First-principles data

compound  symmetry  theory  lightness (L*)  CIE a*  CIE b*  C* (CIELAB color)
Nb2WB2  P4/mbm  r²SCAN  77  2  0.00  2
In2PtPd3Te6  #164  r²SCAN+rVV10  83  -1  3  4
SnRh2LaAs  #129  r²SCAN  73  -3  3  4
ScCo2Sb  Fm-3m  r²SCAN  79  -4  8  9
In3PtY2  #25  r²SCAN  78  2  4  5
InIrLa2  #63  r²SCAN  71  5  3  5
Os2ThGe2  #139  r²SCAN  70  -2  -3  4
FeCoIr  I4mm  r²SCAN  79  2  5  6